Simulation summary

Crystal & Space group & Theory & Remark & E_f [eV per atom] & lab value \\
\hline
Li4Hf3TiRh4Pb4 & P-43m & HSE06 & - & -0.6 & - \\
MgSbSe2Br & C2/m & SevenNet-0 (machine-learned potential) & - & -0.8 & - \\
Cu6BiPS8 & F-43m & LDA & doubtful: it includes the strain energy of another functional's geometry & -0.2 & - \\
digallium tritelluride & Cc & PBEsol & - & -0.3 & Ga2Te3 (F-43m): formation enthalpy -193 kJ/mol, or -0.40006 eV/atom (298 K, calorimetry) \\
K2PtSb2 & Cmcm & HSE06 & - & -0.6 & - \\
Cs3RbOBr2 & Immm & TPSS & doubtful: it includes the strain energy of another functional's geometry & -1.5 & - \\
Ba3SrLa4N4Se4 & P1 & SOGGA & doubtful: it includes the strain energy of another functional's geometry & -1.5 & - \\
Ga4BNP4 & Cm & r2SCAN+D3(BJ)-ATM & - & -0.4 & - \\